DFT results

| Compound | Case | Functional | Remark | IR intensity per cell summed over both in-plane directions [km/mol] |
|---|---|---|---|---|
| α-cristobalite SiO2(101) with 4.9 single silanols per nm² | band of the bend of OH bonded to Si (one mode per cell) at the reacting site after the step La-O-H* + Hf(NMe2)4 → La-O-Hf(NMe2)3* + HNMe2 (earlier: LaCp3 binds at O-H and loses Cp as CpH, then H2O replaces the grafted group's Cp with OH, releasing CpH (twice)), 1.6 nm² cell | DFT-PBEsol | not checked against measurements; another conformer than in r2SCAN+rVV10; other bonds also changed, which the equation doesn't show; the product may have lower forms; rough, from few k-points | 44 |